* M-phase (P21/c) Hf0.5Zr0.5O2 (010) film with 5 layers of metal ions and vacuum on both sides, Hf and Zr in alternate planes, bare: r2SCAN+rVV10 (remark: the same calculation in HSE06 missed its lab check; it may have no barrier to the lower form; only metastable; the k-mesh can miss a band edge) ionisation energy (from the bulk band edge, face with the higher vacuum level) 8.15 eV, ionisation energy (from the bulk band edge, face with the lower vacuum level) 7.98 eV